DFT (LDA) predicts that a film, in (110) orientation, of HgTe (approx. thickness 7 Å, S instead of the outermost Te) has an EA of 5.17 eV. DFT (LDA) gives the orthorhombic Cd₂ZnSeTe₂(010) surface (Imm2, #44) (6.5 Å thick film) an EA of 4.22 eV. hybrid DFT (HSE06) predicts that a 2D slab of MgSn₄GeO₆ (remark: doubtful) has an EA of 2.50 eV. HSE06@PBE gives a 2D slab of monoclinic ZrSSe (C2/m, #12) (number of layers: 2) an EA of 4.85 eV. DFT-PBE predicts that the monoclinic CdPbO₂(010) surface (P2₁/m, #11) (8.0 Å thick film) has an EA of 2.98 eV. DFT (LDA) predicts that a 2D slab of Zr₂Sn₂SeS₇ has an EA of 6.46 eV. hybrid DFT (HSE06) gives the tetragonal HfTiO₄(100) surface (I4̄m2, #119) (7.8 Å thick film) an EA of 3.25 eV. DFT (r2SCAN) predicts that the Cs₂SnI₆ double perovskite(111) surface (13.3 Å thick film) has an EA of 5.30 eV. HSEsol gives the (110) facet of thorite (ThSiO₄) (7.6 Å thick film) an EA of 2.45 eV. DFT-PBEsol predicts that the monoclinic Mg₄ZnO₅(110) surface (C2/m, #12) (11.3 Å thick film) has an EA of 3.26 eV. PBE+D3(BJ) gives the (11-20) surface of GaAlO3 (R-3) (9.9 Å film) an EA of 5.03 eV. DFT (LDA) predicts that a sheet of BiSbSeTe2 (C2/m) (2 layers) has an EA of 4.77 eV.